When the Si(Al) defect (12-fold site) in Al₃C (R3̄m) (1 in 21) is calculated with TASK, the DOS near EF (about ±0.4 eV) is 0.190 states/eV per atom. We ran HSE06 on the Pb(Sn) defect (site 2 of 3) in Ca₂AgZn₃Sn₄ (C222) (1 in 12) (remark: doubtful: it includes the strain energy of another functional's geometry) and found that its energy of substitution is 0.19 eV.